{"formula": "3R-InAgO2", "case": "Li-on-Ag substitution, site fraction 1/7", "xc": "r²SCAN", "substitution energy [eV]": -2.24}
{"formula": "K2Cr2O7", "sg": "C2/c", "case": "S substituting for Cr, 1 in 8", "xc": "HSE06", "substitution energy [eV]": -0.22}
{"formula": "Mo5Ti5Ge3Si3", "sg": "Cm, monoclinic", "case": "Hf-on-Ti substitution (next to 2 Ge, 2 Mo, 3 Si and 4 Ti), site fraction 1/10", "xc": "PBEsol", "substitution energy [eV]": 0.15}
{"formula": "Ge2SSe", "sg": "P3m1, trigonal", "case": "Sb-on-S substitution (site 1 of 3), site fraction 1/12", "xc": "PBEsol", "remark": "doubtful", "substitution energy [eV]": 1.23}